{"compound": "TaNiIr2", "space_group": "P4/mmm", "method": "DFT-r2SCAN", "interband ε2 (3 eV)": 28, "interband ε2 (5 eV)": 11}